Computed values

Within PBEsol ΔSCF on r²SCAN+rVV10 geometries, a surface Ti atom (bonded to H and 5 N, and to B of the adsorbate; 0.1 Å below the adsorbate-free surface's top heavy atom; one of 2 alike) beside intact adsorbed BH3 on TiN(100) (clean surface) (surface concentration Γ = 0.86 nm⁻²) (remark: its lab check passed, but had no case like this) is found to have a Ti 2p3/2 BE shift from the substrate signal of 0.06 eV.
Within PBE0-D4//rev-vdW-DF2, gaseous CuC3F5O2 in the saturated vapor over solid Cu4(C3F5O2)4 (C3F5O2 has SMILES O=C([O-])C(F)(F)C(F)(F)F) (molecular solid with P-1 symmetry, 2-formula-unit primitive cell, idealized ordered version of a disordered crystal) (remark: the same calculation in rev-vdW-DF2 missed its lab check on differences between like compounds; melting and decomposition are ignored; this method overstates metal-organics' vapor pressures, on average over tenfold; the crystal's bond lengths may be wrong, to judge by measurements; a very soft mode may overstate the entropy and pressure) is found to have a mole fraction in the saturated vapor at a total pressure of 1 Torr of 2e-15.
reaction of adsorbed Ni(tmeda)Cl2 with adsorbed AlH(CH3)2 to give adsorbed Ni(tmeda)Cl and adsorbed AlH(CH3)2Cl on Al-terminated Ni2Al3(10-11) (tmeda: tetramethylethylenediamine) was studied in harmonic transition-state theory on r²SCAN+rVV10//rev-vdW-DF2 (remark: the same calculation in rev-vdW-DF2 missed its lab check on barriers; a lower path, on which other bonds change too, may exist; a much lower path may exist), where its log10 of the forward reaction rate per site in s⁻¹ at unit coverages and 200 °C equals -0.2, its log10 of the forward reaction rate per site in s⁻¹ at unit coverages and 300 °C equals 2.1, its log10 of the forward reaction rate per site in s⁻¹ at unit coverages and 400 °C equals 3.7 and its common logarithm of the rate constant of the back reaction in s⁻¹ per site, at 300 °C and unit coverages equals -2.2.
Within r²SCAN on r²SCAN+rVV10 geometries, a Cl atom (bonded to Hf) of intact adsorbed HfCl4 on bare monoclinic HfO2(001) (coverage 0.95 per nm²) (remark: the surface is metastable, as it has a lower form; partly dissociated, with a bond stretched by over 18%; a bond of the surface opens) is found to have a ground-state Bader charge of Cl of -0.62 e, a final-state Bader charge of Cl, including the core-hole charge of 0.10 e and a number of electrons gained by the adsorbate on core-hole formation from Bader analysis, which overestimates the charge transfer of 0.26.
Within ωB97M-V/SMD//B3LYP-D4 with 12 explicit outer waters, [Ti(H2O)6]³⁺(aq) + SO4²⁻(aq) ⇌ [Ti(SO4)(H2O)5]⁺(aq) + H2O (ligand, in any protonation state: sulfate) (remark: this method missed its lab check; the method's mean absolute error on like measurements is 2.5 log units) is found to have a log K for binding at 25 °C of 5.5 and a standard molar Gibbs energy of reaction at 25 °C of -31.3 kJ mol⁻¹.
The reaction Ti-O + NH3 → Ti-NH2 + H-O of one molecule with one Ti-O bond in amorphous-phase TiSi2O6 (attack at Ti in 6-fold O coordination, leaving O attached to 1 Si and 1 Ti with a bond angle of 140°, at one 1.82 Å bond selected for a low-energy TS) was studied in r²SCAN on r²SCAN+rVV10 geometries (remark: barely checked against measurements; a learned potential made the glass; other bonds change too; probably about 0.2 eV too low, to judge by coupled cluster on molecules; the search is unsure in glasses with a metal; the attacked bond doesn't fully break), where its transition-state energy relative to the gas-phase molecule and pristine glass equals 0.40 eV.
Within PBEsol (partly with r²SCAN force constants) + T-matrix and Boltzmann transport, a Fe substitutional on In in IGZO (ZnInGaO4) [#160] (ordered approximant, q = +2 defect with 3 unpaired e⁻, 1E20 defects/cc, free-carrier scattering not included) (remark: the same calculation in r2SCAN missed its lab check on dopants that give free carriers; leaves out scattering by the defect's spin or reorientation; the change in the bonds probably reaches beyond the atoms calculated; the real, disordered material conducts heat much less well) is found to have an avg. phonon-defect scattering rate (ΔM only, f = 3 THz) of 10 ns⁻¹.
Within HSE06 hybrid DFT, a Cd-site vacancy paired with the H interstitial in zinc-blende cadmium(II) telluride (most stable geometry for each charge state) (remark: not checked against measurements) is found to have a lowest of the three principal elastic dipole components, charge -1, Fermi level pinned to the VBM (positive = lattice dilation) of -4.8 eV, an elastic dipole tensor, middle principal component, q = -1, EF at VBM, positive if the defect expands the lattice of -3.6 eV and an elastic dipole tensor, max. principal value (q = -1, EF at VBM, > 0 for expansion) of -3.6 eV.
An In atom (with a share of the trapped electrons; neighbours O at 2.16, 2.26, 2.26 and 2.37 Å; H at 2.21 Å; nearest metal In at 2.77 Å; 1.86 Å from the defect) at an O vacancy holding one H (charge -1; as H on metal; the missing O was bonded to 4 In; nearest metals In at 1.9 Å, In at 2.0 Å, In at 2.3 Å, In at 2.9 Å and Zn at 3.7 Å) in amorphous In-Zn-O with In:Zn = 5:1 was studied in HSE06 ΔSCF on r²SCAN geometries (remark: not checked against measurements; a learned potential made the glass; it may ionize in a larger cell; metals trap two of the electrons, and in HSE06 such forms are almost never as stable as charge +1; without the cell's charged background, about 0.2 eV higher per unit of positive charge), where its In 3d BE shift vs. mean In BE of the defect-free film equals -0.26 eV.
Within HSE06 band edges on the r²SCAN+rVV10 line-up, the LaNiO3(001)/wz-GaN(0001)/LaNiO3(001) heterostructure in short circuit with NiO2 electrode termination at both interfaces (d = 8 cation planes, cubic perovskite LaNiO3 strained onto the film lattice, single-domain state) (remark: this method missed its lab check; an electrode reconstructed; an interface reacted; sensitive to spin; in GaN, electron barriers came out too high and hole barriers too low) is found to have an electron barrier Φe at the interface with negative bound polarization charge of 1.51 eV, an electron barrier height for polarization directed toward the interface of 1.44 eV, an EF − EV at the interface that the polarisation points away from of 1.75 eV and a depth of the valence-band maximum below the electrode Fermi level (P toward the interface) of 1.82 eV.
Within DD-PBE0 on r²SCAN geometries, interstitial Sb in a-Si:H with 10 at.% H (EF at midgap) (remark: not checked against measurements; a learned potential made the glass; no lower charge was tried; the cell was lower at charge 0, which isn't counted; an electronic state is unsure) is found to have a ground-state charge state of -1 e.
Within r²SCAN+rVV10, a supported Rh_5 cluster on bare m-WO3(001) (lowest total energy among the structures sampled, no cluster-surface reaction) (remark: this method missed its lab check; the program warned about an electronic state) is found to have a −E_form per atom of the adsorbed cluster, relative to isolated adatoms (positive = stable) of 0.41 eV, a reaction energy for cluster(N) → cluster(N−1) + isolated adatom, all adsorbed of 1.34 eV, an E_f/atom, referenced to the bulk metal of 1.89 eV, an average energy per atom needed to remove all atoms of the cluster from the surface to vacuum as free atoms of 3.90 eV and an E_3 + E_2 − EN (adsorbed clusters, N the total number of atoms) of 2.48 eV.
Within binary-encounter-Bethe (BEB) theory on G0W0 levels//ωB97X-D3(BJ), gaseous OsF2 (name: osmium difluoride) (remark: not checked against measurements) is found to have a total electron-impact ionization cross section at 70 eV of 8.06 Å², a total electron-impact ionization cross section at 100 eV of 8.22 Å², a total electron-impact ionization cross section at 200 eV of 7.10 Å², a total electron-impact ionization cross section at 500 eV of 4.50 Å² and a total electron-impact ionization cross section at 1000 eV of 2.82 Å².
A Ba substitutional on Al in ordered Ga0.125Al0.875N [#8] (ordered-alloy cell, site 2a, N coordination number 4, mean interatomic distance to these N atoms 1.90 Å) was studied in r²SCAN with HSE06 band edges + a polaron self-interaction correction (remark: such peaks were too low in GaN; this method missed its lab check on levels), where its peak photon energy emitted if electron capture by the 0 charge state is radiative equals 2.62 eV.
Within PBE0-D3(BJ) on r²SCAN+rVV10 geometries, the reaction Hf-O + H2 → Hf-H + H-O of one molecule with one Hf-O bond in amorphous-phase HfAl2O5 (for one 2.07 Å Hf–O bond giving a low product, where the attacked Hf has 7 O nearest neighbours and the leaving O has 2 Al and 1 Hf at 103° and 104° to the bond) (remark: not checked against measurements; a learned potential made the glass; the search is unsure in glasses with a metal) is found to have a reactant complex energy with respect to the isolated molecule and the empty glass of 0.44 eV.
A kink in a ledge lying along [1-11] on the (110) surface plane of nickel monoaluminide (NiAl) [#221] (no reconstruction, vicinal (6 5 -2) cell with kinks every 8.3 Å along the step and 7.7 Å terraces, kink missing 0.5 Al atoms compared with bulk plus terraces, Ni with coordination number 8 at a 2.98 Å cutoff) was studied in DFT (PBEsol), where its displacement Δz from the ideal bulk site along the outward normal of the vicinal surface equals -0.22 Å, its average relative bond-length change Δd/d_bulk equals -3.8 % and its εd − EF (occupied states only) equals -1.78 eV.
antipolar o-ZrO2 (Pbca) with 3.12% Zn cation substitution compensated by 1.56% vacancies on the O sublattice (polar-phase (001) in-plane lattice, ε∥ = -2%, this phase in its lowest-energy epitaxial orientation, single quasirandom Zr31ZnO63 supercell) was studied in HSE06 on r²SCAN+rVV10 geometries (remark: not checked against measurements), where its energy above the polar Pca2_1 film equals -30.8 meV per formula unit.
Within r²SCAN molecular dynamics, one impact of a neutral 50 eV Ar atom on rearranged form of bare β-Si3N4(0001) (incident at 30° from the normal, on a line that passes 0.99 Å from N 1.7 Å below the top and 1.98 Å from Si 1.9 Å below the top, slab at 0 K, at the moment of the greatest force on the projectile) (remark: one trajectory, not a mean) is found to have a projectile force F_proj of 40.8 eV/Å, an internuclear distance between the projectile and the closest Si atom of 1.54 Å, a projectile depth below the topmost host atom (negative if above) of 1.20 Å and a kinetic energy carried by the projectile of 14.85 eV.
Within LAK on r²SCAN geometries, an O atom (neighbours Ga at 1.93 Å (which has 4 O), Ga at 1.93 Å (4 O), Zn at 2.00 Å (4 O), Zn at 2.05 Å (2 O); 2.86 Å from the defect) at an O vacancy with one H 2.2 Å away (charge -1; as H on metal; the missing O was bonded to 2 In and 1 Zn; the metals nearest to the vacant site are Zn at 1.7 Å, In at 2.0 Å, In at 2.4 Å, Zn at 2.9 Å and Ga at 3.5 Å) in a-InGaZnO (In:Ga:Zn = 2:1:2) (remark: such values missed their lab check; a learned potential made the glass; metals trap two of the electrons, and in HSE06 such forms are almost never as stable as charge +1) is found to have a ¹⁷O quadrupolar coupling constant C_Q of 1.53 MHz and an electric field gradient asymmetry parameter of 0.76.
Within r²SCAN on HSE06 geometries, a substitutional Zr atom in cubic diamond (carbon) (charge -1, spin 1/2, about D2d symmetry, nucleus: Zr with 12 C at 1.93 to 2.60 Å, part of the defect and with the most spin) (remark: not checked against measurements) is found to have a quadrupole interaction constant eQV_zz/h for zirconium-91 of -16.9 MHz.
Within RPBE, diffusion of the pair of substitutional As and a vacancy on Si sites along the (101) twin boundary in C54 TiSi2 (a < b < c) (remark: not checked against measurements) is found to have a migration activation energy Ea,m parallel to [010] of 1.76 eV, a migration activation energy Ea,m parallel to [-101] of 1.71 eV, a lowest-direction migration energy relative to bulk of 1.02 eV and a migration barrier in the easiest direction minus the bulk's, plus the segregation energy of -0.11 eV.
Within B3LYP-D4/C-PCM, the second activated complex formed when an aqueous HF2⁻ ion cleaves the aluminum–nitrogen bond of the AlN model compound AlCl2(H2O)-NHAl(OH)2(H2O) (3 further explicit waters, etchant at 1 mol/L, a path on which the metal first binds the new group; at this point: Al-F forms and 2 H transfers) is found to have an Al–N distance to the leaving group of 1.891 Å, a magnitude of the imaginary frequency ν‡ of 107 cm⁻¹, a forming Al–F bond distance of 2.599 Å and a bond angle between the attacking and departing groups of 76 deg.
Within RPBE//rev-vdW-DF2, the reaction chd* → cyclo[CH2CHCHCHCHCH]* + H* on Ir(111) precovered with 3.1 acac per nm² (1.61 nm² cell, acac: acetylacetonate, chd: 1,3-cyclohexadiene) (remark: the layer has a lower arrangement that the search missed; the layer rearranges into a higher form than its reference, and a lower one may exist; the search may have missed a lower arrangement of the layer) is found to have an ETS relative to the gas-phase reactant of 3.12 eV.
An O vacancy (charge 0; 2.9 Å into the amorphous Al2O3 from the interface at the Si face (0001) of 4H-SiC; nearest its centre are Al at 1.6 Å, Al at 1.7 Å and Al at 2.2 Å) in a stack of Al2O3-covered 4H-SiC(0001) was studied in PBEsol on HSE06 geometries (remark: atoms' shifts narrowly missed their lab check; one small model of the interface), where its defect-induced Al 2p BE shift in the initial-state approximation (one atom, 1.6 Å from the defect center) equals -0.31 eV, its defect-induced Al 2p BE shift in the initial-state approximation (one atom, 1.7 Å from the defect center) equals 0.09 eV, its defect-induced Al 2p BE shift in the initial-state approximation (one atom, 2.2 Å from the defect center) equals 0.03 eV, its defect-induced O 1s BE shift in the initial-state approximation (one atom, 2.3 Å from the defect center) equals 0.35 eV, its defect-induced O 1s BE shift in the initial-state approximation (one atom, 2.5 Å from the defect center) equals -0.05 eV and its defect-induced Al 2p BE shift in the initial-state approximation (one atom, 2.6 Å from the defect center) equals -0.27 eV.
AbC CaB-stacked SnSSe on ZrSe2, with SnSSe ordered Se-Sn-S from the bottom (anion positions in capital letters, lowest plane first, strained to remove the lattice mismatch) was studied in r²SCAN+rVV10 (remark: not checked against measurements), where its E_rel (reference: AbC AbC stacking) equals 80.67 meV per unit cell, its vertical distance between the nearest atomic planes of adjacent layers equals 3.754 Å and its change in electrostatic potential from the bottom vacuum to the top vacuum equals -190.6 mV.
Dissolved Co in Au [Fm-3m] was studied in r2SCAN meta-GGA (remark: this method missed its lab check on differences between solutes), where its equilibrium Ea for diffusion via vacancies, from the ground-state site equals 1.02 eV.
The etch reaction MgO(s) + 2 CH3SH(g) → Mg(SCH3)2(g) + H2O(g) of MgO bulk [Fm-3m] was studied in rev-vdW-DF2//r²SCAN+rVV10 (remark: only r2SCAN+rVV10 has a lab check's verdict), where its overall energy of reaction per atom etched equals 3.00 eV.
As on the Ga site near the interface of Al2O3 on As-terminated GaAs(001) (d = 2.5 Å from interface 2 into GaAs, bottom As-terminated (001) face of GaAs facing Al2O3, 4-fold As coordination) was studied in HSE06 hybrid DFT (remark: one site in one model; a metastable level; this method missed its lab check), where its +2/+1 CTL relative to the GaAs VBM equals 0.12 eV, its EC − Et (+2/+1, GaAs) equals 1.13 eV, its E(+2/+1) − EV, with EV of amorphous Al2O3 equals 3.78 eV, its EC − Et (+2/+1, a-Al2O3) equals 1.66 eV, its +1/0 CTL relative to the GaAs VBM equals 0.12 eV and its EC − Et (+1/0, GaAs) equals 1.13 eV.
Within r²SCAN-D4//ωB97X-D3(BJ), the gas-phase dissociation As(NH2)(NHtBu)2 → As(NH2)(NHtBu) + NHtBu (remark: not checked against measurements) is found to have a BDE(0 K) of 2.51 eV.
A top Al atom (originally bonded to 6 F) carrying 2 NH2 (the surface has 2 F fewer) on α-AlF3(01-12), six-coordinated site (1.92 nm^2 surface supercell) was studied in r²SCAN+rVV10, where its Bader charge of the Al atom equals 2.59 e, its net Bader charge of all ligands equals -1.54 e, its Δz of the Al atom (positive outward) equals -0.19 Å, its length of the shortest bond between Al and a surface atom equals 1.77 Å and its number of bonds still linking the Al atom to the surface equals 3.
An In atom (bonded to 5 O; 3.74 Å from the defect) at an O vacancy (charge +2; the missing O was bonded to 1 In and 2 Ga; nearest metals Ga at 1.7 Å, Ga at 1.8 Å, In at 2.1 Å, Ga at 2.9 Å and Ga at 3.2 Å) in amorphous In-Ga-O with In:Ga = 1:1 was studied in LAK on r²SCAN geometries (remark: such values missed their lab check, which had only other elements; a learned potential made the glass; includes a lasting rearrangement of the glass; the sign means little, as η is near 1), where its C_Q(¹¹⁵In) equals -241 MHz.
the transition state in the aqueous cleavage of the Hf-N bond of HfF3-NHHf(OH)3 (a cluster model of the oxidised surface of a nitride of Hf) by acid hydrolysis with H3O⁺ (3 further explicit waters, etchant at 1 mol/L, hydrolysis; at this point: Hf-N breaks) was studied in B3LYP-D4/C-PCM, where its Hf–N distance to the leaving group equals 3.497 Å and its magnitude of the imaginary frequency ν‡ equals 85 cm⁻¹.